First-principles data

PBEsol+D3 gives a Zn_Al center in 2H-aluminium nitride (5.56% Zn) (remark: doubtful: a missing or small moment may come from starting with too little spin, or none) a total spin magnetic moment of the cell of 0.000 Bohr magnetons and a maximum site-projected spin moment of 0.000 Bohr magnetons.